Simulation summary

When C6H6IP (P21/m) is calculated with optB88-vdW, the harmonic average of the effective mass of holes over crystal directions is 3.061 m0.
When Hf6RhPb2 (P-62m, #189) (+1% uniaxial strain parallel to [0001]) is calculated with PBEsol+DMFT, the largest lasting magnetic moment of any d shell in the paramagnetic regime is 0.030 Bohr magnetons, the highest instantaneous on-site magnetic moment of the d electrons is 1.256 Bohr magnetons and the m*/m_band is 1.006.
When Sc4RuIr (I422) (at 4 GPa) is calculated with HSEsol, the average DOS within approximately ±0.2 eV of the Fermi level is 0.654 states/eV per atom, the GH is 34.20 GPa, the VRH Young's modulus is 94.21 GPa, the C11 is 196.6 GPa, the C12 is 121.3 GPa and the C13 is 65.72 GPa.
We ran PET-OMat-S (machine-learned potential) on ordered Ti2IrSi1.5Ge0.5 (Cm, #8) and found that its enthalpy of formation is -0.84 eV per atom.